Compound & Symmetry & System & lab value & Theory & Remark & Result \\
\hline
MoSi & P213, cubic & gallium substitutional on silicon, with 12.5% gallium & - & r2SCAN & - & unit-cell parameter a 4.879 Å; average of the 13 shortest interatomic distances from the doping site 2.814 Å; per-atom volume change ΔV/V0 1.160 % \\
Sr2HfRuO6 & C2/m, monoclinic & silver substitutional on strontium, substitution level 1/8 & - & PBE & - & unit-cell parameter a 9.845 Å; unit-cell edge length b 5.694 Å; cell length c 5.722 Å; average of the 12 shortest interatomic distances from the doping site 2.908 Å; per-atom volume change ΔV/V0 -0.696 % \\
ordered Mg0.5Zn0.5Cl2 & P2/m, monoclinic & - & - & PBE+D3(BJ) & - & unit-cell parameter a 5.831 Å; unit-cell edge length b 3.583 Å; cell length c 6.199 Å; crystal density 2.968 g/cm³; average nearest-neighbor distance 2.479 Å; conventional unit cell angle β 90.14 degrees \\
ordered AlP0.5As0.5 & R3m, rhombohedral & tin substitutional on aluminum (next to 1 As and 3 P), substitution level 1/14 & - & PBEsol & - & unit-cell parameter a 3.971 Å; cell length c 19.33 Å; average of the 4 shortest interatomic distances from the doping site 2.593 Å; per-atom volume change ΔV/V0 1.572 % \\
CdTeMoO6 & P-421m, tetragonal & - & a = 5.286 Å (tetragonal), density = 5.682 g/cm³ (tetragonal, X-ray density) & rev-vdW-DF2 & - & unit-cell parameter a 5.301 Å; cell length c 9.058 Å; crystal density 5.637 g/cm³; average nearest-neighbor distance 1.880 Å; mean interlayer distance 9.058 Å \\
TiWAl6 & P4/mmm, tetragonal & hafnium substitutional on titanium, substitution level 1/4 & - & PBE & - & unit-cell parameter a 3.832 Å; cell length c 8.497 Å; average of the 12 shortest interatomic distances from the doping site 2.842 Å; per-atom volume change ΔV/V0 1.217 % \\
Heusler TiCo2Sn & - & nickel substitutional on cobalt, with 12.5% nickel & - & PBEsol & - & unit-cell parameter a 6.007 Å; average of the 8 shortest interatomic distances from the doping site 2.600 Å; per-atom volume change ΔV/V0 0.141 % \\
ordered Zr0.5Ti0.5Pt3 & P63/mmc, hexagonal & scandium substitutional on titanium, substitution level 1/4 & - & PBEsol & - & unit-cell parameter a 5.593 Å; cell length c 9.120 Å; average of the 12 shortest interatomic distances from the doping site 2.820 Å; per-atom volume change ΔV/V0 0.523 % \\
InBP2 & R3m, rhombohedral & - & - & PBE & - & unit-cell parameter a 3.682 Å; cell length c 18.91 Å; crystal density 4.210 g/cm³; average nearest-neighbor distance 2.136 Å; min. internuclear distance 1.943 Å \\
PdPtS2 & - & (100)-cut slab, approximately 9 Å in thickness, {101}-oriented with respect to the parent tetragonal axes & - & PBE & - & unit-cell parameter a 3.536 Å; unit-cell edge length b 7.082 Å; average nearest-neighbor distance 2.297 Å; thickness between the outermost atoms 7.479 Å \\
ordered Ge0.7Si0.3 & Cm, monoclinic & indium substitutional on silicon (site 2 of 3), substitution level 1/9 & - & PBEsol & - & unit-cell parameter a 6.920 Å; unit-cell edge length b 4.000 Å; cell length c 16.35 Å; average of the 4 shortest interatomic distances from the doping site 2.570 Å; per-atom volume change ΔV/V0 1.729 % \\
As2Se3 & - & iodine substitutional on selenium (site 1 of 3) in a sheet, with 16.7% iodine & - & PBEsol & - & unit-cell parameter a 3.721 Å; unit-cell edge length b 9.873 Å; thickness between the outermost atoms 5.375 Å; mean separation between the doped site and its nearest neighbour (NN) 3.012 Å; relative variation of the area per atom 5.314 % \\
1T-PtSe2 & P-3m1, trigonal & (0001) biaxial strain, ε∥ = -2% & unstrained PtSe2 (CdI2 type, P-3m1): a = 3.732, c = 5.072 Å & PBE+D3(BJ) & - & unit-cell parameter a 3.696 Å; cell length c 4.963 Å \\
YGa2 & P6/mmm & Sn substituting for Ga, 12.5% Sn & - & PBE & - & unit-cell parameter a 4.293 Å; cell length c 4.114 Å; average of the 3 shortest interatomic distances from the doping site 2.604 Å; per-atom volume change ΔV/V0 2.953 % \\
TiMoS4 & P-6m2, hexagonal & chromium substitutional on molybdenum, substitution level 1/4 & - & rev-vdW-DF2 & doubtful & unit-cell parameter a 3.225 Å; cell length c 12.09 Å; average of the 6 shortest interatomic distances from the doping site 2.346 Å; per-atom volume change ΔV/V0 -1.172 % \\
MnTe2 & Pa-3 & Bi substituting for Te, 6.25% Bi & - & PBE & - & unit-cell parameter a 6.709 Å; average of the 3 shortest interatomic distances from the doping site 2.874 Å; per-atom volume change ΔV/V0 1.372 % \\
NiPd & P4mm, tetragonal & silver substitutional on palladium (site 2 of 3), with 8.33% silver & - & PBEsol & - & unit-cell parameter a 2.667 Å; cell length c 10.67 Å; average of the 12 shortest interatomic distances from the doping site 2.698 Å; per-atom volume change ΔV/V0 0.598 % \\
TaMoC2 & P-6m2, hexagonal & - & - & r2SCAN & - & unit-cell parameter a 2.976 Å; cell length c 5.700 Å \\
BaTiO3 & Pmm2 & Nb substituting for Ti, under -1% of biaxial strain in the (100) plane, 25% Nb & - & PBEsol & - & unit-cell parameter a 3.916 Å; unit-cell edge length b 4.026 Å; cell length c 4.003 Å; average of the 6 shortest interatomic distances from the doping site 1.993 Å; per-atom volume change ΔV/V0 1.093 % \\
Sb2O5 & C2/c & As substituting for Sb, 1 in 8 & - & r2SCAN & - & unit-cell parameter a 12.62 Å; unit-cell edge length b 4.796 Å; cell length c 5.389 Å; average of the 6 shortest interatomic distances from the doping site 1.912 Å; per-atom volume change ΔV/V0 -1.860 % \\
ZrZnP & P31m, trigonal & sulfur substitutional on phosphorus (next to 3 Zn and 6 Zr), substitution level 1/9 & - & PBE & - & unit-cell parameter a 6.772 Å; cell length c 3.682 Å; average of the 9 shortest interatomic distances from the doping site 2.728 Å; per-atom volume change ΔV/V0 0.501 % \\
ordered Mg0.25Zn0.75O & Pm, monoclinic & - & - & r2SCAN & - & unit-cell parameter a 5.618 Å; unit-cell edge length b 3.251 Å; cell length c 10.38 Å; crystal density 4.981 g/cm³; average nearest-neighbor distance 1.968 Å; conventional unit cell angle β 90.09 degrees \\
ordered MoS0.25Te1.75 & P3m1, trigonal & - & - & rev-vdW-DF2 & - & unit-cell parameter a 3.489 Å; cell length c 27.64 Å \\
Y4As2S3 & P-6m2, hexagonal & - & - & PBEsol & - & unit-cell parameter a 8.178 Å; cell length c 3.823 Å; crystal density 4.512 g/cm³; average nearest-neighbor distance 2.717 Å; avg. distance from As to its 6 NNs 3.038 Å \\
NiSi2 & Immm, orthorhombic & (110) biaxial strain, ε∥ = +2% & - & PBEsol & - & unit-cell parameter a 3.749 Å; unit-cell edge length b 3.887 Å; cell length c 5.497 Å \\
AlB2-type MgB2 & - & - & a = 3.086, c = 3.524 Å (hexagonal) & LDA & - & unit-cell parameter a 3.039 Å; cell length c 3.463 Å \\
ordered InP0.2As0.8 & R3m, rhombohedral & germanium substitutional on arsenic (site 1 of 4), with 6.25% germanium & - & r2SCAN & - & unit-cell parameter a 4.283 Å; cell length c 52.76 Å; average of the 4 shortest interatomic distances from the doping site 2.616 Å; per-atom volume change ΔV/V0 0.058 % \\
PbCl2-type ThS2 & Pnma & I substituting for S (12-fold site), 1 in 16 & - & r2SCAN & - & unit-cell parameter a 7.393 Å; unit-cell edge length b 4.297 Å; cell length c 8.838 Å; average of the 12 shortest interatomic distances from the doping site 3.315 Å; per-atom volume change ΔV/V0 3.359 % \\
ordered MgS0.5Te0.5 & P3m1, trigonal & - & - & PBEsol & - & unit-cell parameter a 4.293 Å; cell length c 13.80 Å \\
RuO2 & P42/mnm & N substituting for O, 1 in 16 & - & PBEsol & - & unit-cell parameter a 4.498 Å; cell length c 3.061 Å; average of the 3 shortest interatomic distances from the doping site 1.886 Å; per-atom volume change ΔV/V0 0.344 % \\
ordered Cd0.25Zn0.75S & P-43m, cubic & indium substitutional on cadmium, substitution level 1/4 & - & PBEsol & - & unit-cell parameter a 5.503 Å; average of the 4 shortest interatomic distances from the doping site 2.531 Å; per-atom volume change ΔV/V0 1.487 % \\
WMoN & I-4m2, tetragonal & - & - & r2SCAN & - & unit-cell parameter a 4.278 Å; cell length c 7.904 Å; crystal density 13.49 g/cm³; average nearest-neighbor distance 2.104 Å; min. internuclear distance 2.083 Å \\